DFT results

We ran EAM (force field) on Ni2Cu3 [C2/m] and found that its arithmetic mean of the Voigt and Reuss shear moduli is 61.28 GPa, its E_VRH is 162.3 GPa, its ν_VRH is 0.325, its aggregate compressional wave velocity VP is 5.181 km s⁻¹, its aggregate shear-wave velocity VS is 2.640 km s⁻¹ and its Debye temperature from elastic constants is 388.7 K.